Simulation summary

Crystal  Space group  System  Method  Result
monoclinic Cu3Li2F6  C2/m  -  DFT-PBEsol  formation energy -1.7 eV/atom
hexagonal ordered Ta0.5Nb0.5N  P-6m2  biaxially strained by +1.2% in the (10-10) plane  PET-OMat-S (machine-learned potential)  energy relative to the unstrained cell 5.884 meV/atom; mean in-plane stress, positive in tension 7.142 GPa